Simulation summary

formula; space group; case; theory; volume per atom [Å³ per atom]
W3MoO12; I4mm; -1% biaxial strain in the (001) plane; DFT-PBEsol; 13.8
LiZn2Al2; P4/nmm; -; PET-OMAD-S (machine-learned potential); 17.3